Simulation summary

compound & case & theory & remark & lower bound on log10 of the TiN(100):Si3N4 uptake-rate ratio at 150 °C & lower bound on log10 of the TiN(100):Si3N4 uptake-rate ratio at 250 °C & lower bound on log10 of the TiN(100):Si3N4 uptake-rate ratio at 350 °C & log10(r_TiN(100)/r_Si3N4) upper bound (150 °C) & log10(r_TiN(100)/r_Si3N4) upper bound (250 °C) & log10(r_TiN(100)/r_Si3N4) upper bound (350 °C) \\
\hline
bare TiN(100) versus amorphous Si3N4 with 4.3 NH2 and 4.3 NH per nm² & initial uptake of tricarbonyl(trimethylenemethane)ruthenium after the inhibitor aniline (100 Pa; a full layer wherever it stays), precursor at 10 Pa & transition-state theory on r2SCAN+rVV10 (no better than guessing on published processes) & this method missed its lab check on sticking probabilities; first steps on ideal surfaces, not a film's selectivity; one patch of a glass that a learned potential made; the limits are for a further step that takes 1 s or no time; the slab has a lower form; this approach missed its lab check on selectivity; uptake on TiN(100) is rough & -46.6 & -38.1 & -32.2 & -42.6 & -33.0 & -28.1 \\